Task: estimate the r²SCAN result for Hf2VCo3 (space group R-3m).
Answer: density 11.72 g/cm^3, formation energy with respect to competing phases 65 meV per atom, atomisation energy per atom 5.52 eV/atom and N(E_F) 0.85 per eV per atom

Q: What does band alignment in G0W0 (on r²SCAN's bands) give for the RbLi2Sc3O6 (0001) surface (space group P63/mmc)?
A: The G₀W₀ ionization energy (IE) of the lowest-energy facet is 2.41 eV and the EA (G0W0) is -3.81 eV.

Task: estimate the r²SCAN result for Cu7TiTa7TcN16 (space group C2/m).
Answer: maximum local magnetic moment 2.17 μ_B, saturation magnetisation μ_0M_s 0.00 T and energy change from FM to the most stable non-FM ordering -31 meV per magnetic atom

Task: estimate the r²SCAN result for Nb9VO25 (space group I-4).
Answer: net magnetization 0.00 Bohr magnetons per atom

Q: What does r²SCAN give for TaW2Ga2B4 (space group Immm)?
A: The computed energy gap is 0.00 eV.

Q: What does r²SCAN+rVV10 give for Cs2CuP (space group Cmcm)?
A: The average volume per atom is 31.8 A^3/atom.

Q: What does r²SCAN+rVV10 give for GeS2 (space group I-43m)?
A: The bulk modulus K is 20 GPa.
As measured, GeS2 (amorphous) has a bulk modulus of 13.5 GPa.

Q: What does an optimally tuned hybrid with spin-orbit coupling give for Ba4B11O20F (space group Cmc21)?
A: The computed energy gap is 8.54 eV.

Task: estimate the r²SCAN result for Sr2Al3O6 (space group I-43m).
Answer: bulk modulus K 32 GPa

Q: What does RPBE give for the RhPdCu2ZnAl3 (100) surface (space group P4/nmm)?
A: The H adsorption energy (RPBE) is -0.16 eV.

Q: What does r²SCAN+rVV10 give for HgAlSiAs3 (space group C222)?
A: The net magnetization is 0.00 Bohr magnetons per atom.

Q: What does r²SCAN+D4 give for LiGeSeS (space group C2/m)?
A: The density is 3.24 g/cm^3 and the formation energy with respect to competing phases is 79 meV per atom.

Task: estimate the r²SCAN+rVV10 result for Ti15S28 (space group P312) (orbitals: S Ti).
Answer: single-layer E_vac − E_VBM (E_vac − E_F for a metal) 5.67 eV, vacuum potential step across an isolated monolayer 0.00 eV, computed band gap shift of the free-standing single layer relative to the bulk 0.00 eV, isolated-layer net areal moment density m/A 0 μB per nm² and exfoliation energy per unit area 18.7 meV/Å^2

Q: What does r²SCAN+U give for Lu6CoV5O24 (space group I-4)?
A: The G is 66 GPa and the elastic modulus is 174 GPa.

Q: What does r²SCAN+rVV10 give for InGaTeSe (space group P-6m2)?
A: The enthalpy of formation is -0.53 eV/atom.

Q: What does r²SCAN give for the V4Mo3Tc (100) surface (space group Pmmm)?
A: The surface energy is 2.96 J m-2.

Task: estimate the r²SCAN result for ScCu4P2 (space group P42/mnm).
Answer: average volume per atom 13.2 A^3/atom

Task: estimate the r²SCAN+U result for TiWO2(PO4)2 (space group P21).
Answer: bulk modulus K 61 GPa

Q: What does r²SCAN+rVV10 give for AlPoI (space group Pnma)?
A: The bulk modulus K is 18 GPa.

Q: What does HSE give for Ba2AgScO4 (space group P4/mmm)?
A: The computed energy gap is 3.16 eV.

Q: What does r²SCAN give for SbPS4 (space group P-1)?
A: The ε_∞ (r2SCAN) is 5.71.

Task: estimate the the study of doping limits (r²SCAN, against HSE06's band edges) result for Al2(CN2)3 (space group R-3c).
Answer: p-type pinning energy relative to the VBM 1.03 eV and CBM energy minus n-type Fermi-level pinning energy 0.47 eV

Task: estimate the r²SCAN result for the Mg5Ta4O15 (01-1) surface (space group P1).
Answer: surface energy 1.11 J m-2

Task: estimate the r²SCAN result for the MgNi2H3 (001) surface (space group Cmce).
Answer: adsorption energy of the undissociated H2 molecule with the r²SCAN meta-GGA -0.26 eV